Calculated properties

DD-RSH-CAM gives LiHfPtIn (F-43m) a calculated E$_{g}$^dir of 2.040 eV. PBEsol predicts that half-Heusler TiPtGe (F-43m) (-1.6% biaxial strain in the (001) plane) has a calculated E$_{g}$^dir of 1.730 eV. HSE06 predicts that Be$_{2}$F$_{5}$Rb (C2, no. 5) has a calculated E$_{g}$^dir of 9.318 eV. HISS predicts that Hf$_{3}$PtSe$_{8}$ (P$\bar{3}$m1, no. 164) has a calculated E$_{g}$^dir of 1.995 eV. HSE06 gives Al$_{2}$GaLu$_{2}$N$_{5}$ (I$\bar{4}$m2, no. 119) a calculated E$_{g}$^dir of 2.953 eV. PBEsol gives ordered In$_{0.5}$Al$_{0.5}$N (P3m1, no. 156) ([1$\bar{1}$00] axis strained by +1.6%, remaining dimensions unchanged) a calculated E$_{g}$^dir of 0.877 eV. Measurements on In0.5Al0.5N (alloy, wurtzite, P63mc) find an optical gap of 2.56 eV (film, sputtered on sapphire, degenerate n-type 10^20-10^21 cm-3, Burstein-Moss shifted). HSE06 gives GaO$_{4}$Ta (C2/m, no. 12) (with the lattice vectors of InTaO$_{4}$) a calculated E$_{g}$^dir of 5.456 eV. r2SCAN gives RbAuSe2O8 (P-1) a calculated E$_{g}$^dir of 2.493 eV. HSE06 predicts that Au$_{3}$RbS$_{2}$ (P$\bar{3}$m1, no. 164) (with the lattice vectors of RbAu$_{3}$Se$_{2}$) has a calculated E$_{g}$^dir of 3.179 eV. r²SCAN+D3(BJ)-ATM gives Ca6ZrSe8 (Fm-3m) a calculated E$_{g}$^dir of 2.007 eV. GW (G0W0 from r²SCAN) gives Ba$_{4}$BrCl$_{3}$Se$_{2}$ (Cm, no. 8) (with the lattice vectors of Sr$_{4}$Se$_{2}$BrCl$_{3}$) a calculated E$_{g}$^dir of 4.593 eV. HSE06 gives AgScTe$_{2}$ (P$\bar{3}$m1, no. 164) a calculated E$_{g}$^dir of 1.718 eV. optPBE-vdW predicts that black P (Cmce) (+1.5% shear strain between [100] and [001]) (remark: doubtful: the gap is so narrow that the bands may be crossed or inverted) has a calculated E$_{g}$^dir of 0.078 eV. In experiments on unstrained P (black phosphorus, Cmce), the band gap is 0.3 eV (bulk). LDA gives Hf$_{2}$Lu$_{2}$O$_{7}$ pyrochlore a calculated E$_{g}$^dir of 2.499 eV. r2SCAN predicts that Al3As2Sb (I-4m2) has a calculated E$_{g}$^dir of 1.596 eV. SCAN+rVV10 predicts that C$_{2}$SiTi (P$\bar{4}$m2, no. 115) ([100] axis strained by +2.4%, remaining dimensions unchanged) has a calculated E$_{g}$^dir of 0.871 eV.